First-principles data

Al3 Au2 Co2 In3 (Pm, monoclinic), +1.2% biaxial strain in the (001) plane | DFT (PBE) | maximum distance from Al to its first-shell neighbors: 2.960 Å | ε⊥ (normal to the (001) plane): -1.347 %
Al3 As1 Ga1 P3 (Cm, monoclinic), +2% biaxial strain in the (001) plane | DFT (PBEsol) | maximum distance from Al to its first-shell neighbors: 2.479 Å | ε⊥ (normal to the (001) plane): -1.619 %
Al1 Ga2 N3 (Cmc2₁, orthorhombic), -2.4% biaxial strain in the (001) plane | DFT (PBEsol) | maximum distance from Al to its first-shell neighbors: 1.889 Å | ε⊥ (normal to the (001) plane): 1.196 %
Al5 Ga1 P6 (Cm, monoclinic), -1.6% uniaxial strain along [010] | DFT (PBEsol) | maximum distance from Al to its first-shell neighbors: 2.370 Å | average transverse strain: 0.411 %
Ga5AlN6 (Cm), -2.4% biaxial strain in the (001) plane | DFT (PBEsol) | maximum distance from Al to its first-shell neighbors: 1.886 Å | ε⊥ (normal to the (001) plane): 1.806 %
Al2 Sn1 (Immm, orthorhombic), +1.6% biaxial strain in the (010) plane | DFT (PBE) | maximum distance from Al to its first-shell neighbors: 3.269 Å | ε⊥ (normal to the (010) plane): -1.726 %
Al8P3As5 (Pm), -1.2% uniaxial strain along [001] | DFT (PBEsol) | maximum distance from Al to its first-shell neighbors: 2.455 Å | average transverse strain: 0.276 %
Al6 Nb1 Ta1 (Cmmm, orthorhombic), -1.5% biaxial strain in the (010) plane | DFT (PBEsol) | maximum distance from Al to its first-shell neighbors: 2.856 Å | ε⊥ (normal to the (010) plane): 0.554 %
Al1 Ga1 In2 Sb4 (Fmm2, orthorhombic), -1.5% biaxial strain in the (001) plane | DFT (PBE) | maximum distance from Al to its first-shell neighbors: 2.713 Å | ε⊥ (normal to the (001) plane): 1.542 %
sillimanite (Al2SiO5) (Pnma) | r2SCAN meta-GGA | maximum distance from Al to its first-shell neighbors: 1.950 Å
Al3 Cu3 Ru4 (C2/m, monoclinic), +3% biaxial strain in the (001) plane | r2SCAN meta-GGA (remark: doubtful: two programs disagree under PBEsol) | maximum distance from Al to its first-shell neighbors: 3.064 Å
Al2 Nb1 O8 Ta1 (Pnc2, orthorhombic), -0.75% biaxial strain in the (100) plane | r2SCAN meta-GGA | maximum distance from Al to its first-shell neighbors: 1.912 Å | ε⊥ (normal to the (100) plane): 0.637 %
Al8Te2Se3S3 (Cm), -0.75% biaxial strain in the (100) plane | r2SCAN+D3(BJ) | maximum distance from Al to its first-shell neighbors: 2.615 Å | ε⊥ (normal to the (100) plane): 0.506 %
MgGaAlO4 (Imma), -2.4% uniaxial strain along [100] | DFT (PBEsol) | maximum distance from Al to its first-shell neighbors: 1.935 Å | average transverse strain: 0.651 %
Al1 Au1 Cl4 (C2/m, monoclinic), at 3 GPa | PBE+D3(BJ) | maximum distance from Al to its first-shell neighbors: 2.343 Å | ΔV/V0: -11.77 %
Al1 As2 Cl2 Nb1 (P2/m, monoclinic), at 2 GPa | r2SCAN+D3(BJ) | maximum distance from Al to its first-shell neighbors: 2.577 Å | ΔV/V0: -5.083 %